With ωB97M-V//ωB97X-D3(BJ), we obtain for gaseous Rh(NMe2)3 (name: tris(dimethylamido)rhodium) a proportion of Rh 4d character in the vertically ionised molecular orbital of 68 %, a proportion of Rh 5s character in the vertically ionised molecular orbital of 16 %, a proportion of N 2p character in the vertically ionised molecular orbital of 10 % and an RMS radius of the vertically ionized orbital of 1.4 Å.

Calculations on gaseous RhBr3 (name: rhodium tribromide) with ωB97M-V//ωB97X-D3(BJ) (remark: a ground state's spin is unsure) yield a proportion of Rh 4d character in the vertically ionised molecular orbital of 51 %, a proportion of Br 4p character in the vertically ionised molecular orbital of 48 % and an RMS radius of the vertically ionized orbital of 1.9 Å.

With ωB97M-V//ωB97X-D3(BJ), we obtain for gaseous Rh(thd)(CO)2 (name: dicarbonyl(2,2,6,6-tetramethyl-3,5-heptanedionato)rhodium) a proportion of Rh 4d character in the vertically ionised molecular orbital of 79 %, a proportion of Rh 5s character in the vertically ionised molecular orbital of 12 %, a proportion of O 2p character in the vertically ionised molecular orbital of 5 % and an RMS radius of the vertically ionized orbital of 1.2 Å.

With ωB97M-V//ωB97X-D3(BJ), we obtain for gaseous Rh(NH2)2 (name: diamidorhodium) (remark: spin-contaminated) a proportion of Rh 4d character in the vertically ionised molecular orbital of 59 %, a proportion of Rh 5s character in the vertically ionised molecular orbital of 27 %, a proportion of N 2p character in the vertically ionised molecular orbital of 11 % and an RMS radius of the vertically ionized orbital of 1.4 Å.

Calculations on gaseous RhF(CO)2 (name: dicarbonylfluororhodium) with ωB97M-V//ωB97X-D3(BJ) yield a proportion of Rh 4d character in the vertically ionised molecular orbital of 78 %, a proportion of Rh 5s character in the vertically ionised molecular orbital of 11 %, a proportion of F 2p character in the vertically ionised molecular orbital of 5 % and an RMS radius of the vertically ionized orbital of 1.2 Å.

With ωB97M-V//ωB97X-D3(BJ), we obtain for gaseous Rh(chd) (name: (1,3-cyclohexadiene)rhodium) a proportion of Rh 4d character in the vertically ionised molecular orbital of 53 %, a proportion of C 2p character in the vertically ionised molecular orbital of 39 %, a share of the vertical-ionization hole orbital not accounted for by the isolated atoms' occupied shells of 4 % and an RMS radius of the vertically ionized orbital of 1.8 Å.

Calculations on gaseous Rh(allyl)(CO) (name: (allyl)(carbonyl)rhodium) with ωB97M-V//ωB97X-D3(BJ) yield a proportion of Rh 4d character in the vertically ionised molecular orbital of 85 %, a proportion of Rh 5s character in the vertically ionised molecular orbital of 7 %, a proportion of C 2p character in the vertically ionised molecular orbital of 6 % and an RMS radius of the vertically ionized orbital of 1.2 Å.

With ωB97M-V//ωB97X-D3(BJ), we obtain for gaseous Rh(thd) (name: (2,2,6,6-tetramethyl-3,5-heptanedionato)rhodium) (remark: a ground state's spin is unsure; spin-contaminated) a proportion of Rh 4d character in the vertically ionised molecular orbital of 85 %, a proportion of Rh 5s character in the vertically ionised molecular orbital of 7 %, a proportion of O 2p character in the vertically ionised molecular orbital of 6 % and an RMS radius of the vertically ionized orbital of 1.2 Å.

Calculations on gaseous RhOF2 (name: difluorooxorhodium) with ωB97M-V//ωB97X-D3(BJ) yield a proportion of Rh 4d character in the vertically ionised molecular orbital of 72 %, a proportion of F 2p character in the vertically ionised molecular orbital of 16 %, a proportion of Rh 5s character in the vertically ionised molecular orbital of 8 % and an RMS radius of the vertically ionized orbital of 1.2 Å.

Calculations on gaseous RhCp(CNMe) (name: (cyclopentadienyl)(methyl isocyanide)rhodium) with ωB97M-V//ωB97X-D3(BJ) (remark: a ground state's spin is unsure) yield a proportion of Rh 4d character in the vertically ionised molecular orbital of 41 %, a proportion of C 2p character in the vertically ionised molecular orbital of 36 %, a proportion of Rh 5s character in the vertically ionised molecular orbital of 17 % and an RMS radius of the vertically ionized orbital of 1.9 Å.

With ωB97M-V//ωB97X-D3(BJ), we obtain for gaseous Rh(OMe)2 (name: dimethoxorhodium) a proportion of Rh 4d character in the vertically ionised molecular orbital of 78 %, a proportion of Rh 5s character in the vertically ionised molecular orbital of 9 %, a proportion of O 2p character in the vertically ionised molecular orbital of 6 % and an RMS radius of the vertically ionized orbital of 1.2 Å.